[rVV10] ZrSn2S6 [P-31m]: enthalpy of formation = -0.82 eV/atom
[r2SCANh] K2RbSbBr6 [R3], Va_{K}^{0} defect (site 1 of 2), cell size N_atoms = 40: total spin magnetic moment of the cell = 1 μB
[r2SCAN+rVV10] zircon VScO4, Te_{V} defect, 1 out of 8: total spin magnetic moment of the cell = 1 μB, largest atomic spin magnetic moment = 0.159 μB
[LDA] Zn8N4H3F [C222]: theoretical electronic band gap = 0.75 eV
[GAM] GaAl3Hg2Se4Te4 [C2]: electron band mass = 0.15 m₀
[PBEsol] WP2 (100) [C2/m], 11.1 Å thick film: DOS within ~0.2 eV of EF = 0.430 states/eV per atom
[AK13] VTa2O6 [C2/m]: total magnetic moment per atom = 0.33 Bohr magnetons per atom
[optB88-vdW] In2Rh4LaCa [P-6m2] (remark: doubtful: it includes the strain energy of another functional's geometry): enthalpy of formation = -0.47 eV/atom
[HSE06] TlYSeTe [R3m], Sn_{Y} defect, 1 out of 7: theoretical max. energy gap near EF = 1.465 eV, theoretical energy separation between the highest filled and lowest empty states = 0.000 eV
[HSE06] Ca2AuO2Br [R-3m], (11-20) surface, 3.8 Å film: CBM depth below vacuum = 1.62 eV
[r2SCAN] AgLa3O6 (110) [P2/m], 9.5 Å thick film: ionization potential (IP) = 5.58 eV
[PBEsol] Ca2NbN3 [C2/c], (001) surface, 10.5 Å film: surface energy per unit area = 1.44 J/m²
[r2SCAN] Zn6Mg6Ca [P6/mmm], Ca_{Zn}^{0} defect, 39-atom supercell, referenced to the pure elements: E_form = 1.44 eV
[PBEsol+D3(BJ)] Ag2MgI4 [I-42m]: elastic constant C33 = 26.56 GPa, elastic constant C44 = 6.84 GPa, highest Γ-point phonon frequency of the simulation cell = 274.0 cm⁻¹, Poisson's ratio (Voigt–Reuss–Hill average) = 0.409, polycrystalline longitudinal sound velocity = 2.440 km s⁻¹, polycrystalline transverse sound velocity = 0.957 km s⁻¹
[r2SCAN] NaICl2 (10-10) [P6_3/mmc], 7.6 Å thick film: ionization potential (IP) = 6.32 eV
[r2SCAN] Ag11Sr3 [C2/m], Ca_{Sr} defect (16-fold site), 1 out of 6: DOS within ~0.4 eV of EF = 0.324 states/eV per atom
[MACE-MPA-0 (machine-learned potential)] AuFeSb4 [P2_1/c]: Hill shear modulus = 24.71 GPa, Hill-averaged Young's modulus = 65.63 GPa, Poisson's ratio (Voigt–Reuss–Hill average) = 0.328, polycrystalline longitudinal sound velocity = 3.284 km s⁻¹, polycrystalline transverse sound velocity = 1.662 km s⁻¹, elastic-constant Debye temperature TD = 195.4 K
[vdW-DF3-opt1] CdSbO2Cl (010) [P2_1/m], 8.0 Å thick film: ionization potential (IP) = 6.27 eV
[r2SCAN+rVV10] Sn2Hf3Se5Te5 [P1], Va_{Hf}^{0} defect (site 3 of 3), cell size N_atoms = 30 (remark: doubtful: the cell, or its vacuum, may be too small for this result): DOS within ~0.4 eV of EF = 0.319 states/eV per atom
[PBEsol+D3] GaIn3Se4 [R3m], Bi_{Se} defect (site 3 of 4), 1 out of 16 (remark: doubtful: it includes the strain energy of another functional's geometry): substitutional energy = 1.69 eV
[rVV10] NiPd3Se8 [C2/m]: atomic volume = 20.6 Å³/atom
[optB86b-vdW] Sn4Cu (101) [P4/nbm], 8.6 Å thick film (remark: doubtful: it includes the strain energy of another functional's geometry): surface energy per unit area = 0.61 J/m²
[HISS] AgCaGe2 (010) [P2_1/m], 6.4 Å thick film (remark: doubtful): workfunction = 3.61 eV
[HSE06] LaAu3As2 [P-1], (010) surface, 14.1 Å film (remark: doubtful: it includes the strain energy of another functional's geometry): surface energy per unit area = 0.39 J/m²
[GFN1-xTB (tight binding)] TaSi4C5 [P3m1], Sb_{Ta} defect, 1 out of 4: DOS within ~0.4 eV of EF = 0.192 states/eV per atom
[r2SCAN] Pt4Th3 [R-3]: DOS within ~0.4 eV of EF = 0.613 states/eV per atom
[PBEsol] Mo3V4 [R-3m]: DOS within ~0.4 eV of EF = 0.930 states/eV per atom
[vdW-DF-cx] PdRh2La2, film with its surfaces parallel to the (100) planes, ca. 9 Å thick, in the ordered crystal's own setting, outermost La sites occupied by Lu: workfunction = 3.46 eV
[r2SCAN+D3(BJ)] ZnYPS, nanosheet: ionization potential (IP) = 6.48 eV
[r2SCAN] IrSn2 [Fm-3m], Sc substituting for Ir, 1 in 8: DOS within ~0.4 eV of EF = 0.433 states/eV per atom
[HSE03] Au9Ag2Sn [P4/mmm]: DOS within ~0.4 eV of EF = 0.287 states/eV per atom
[r2SCAN] In3Pt2Sr [Cmcm]: DOS within ~0.4 eV of EF = 0.336 states/eV per atom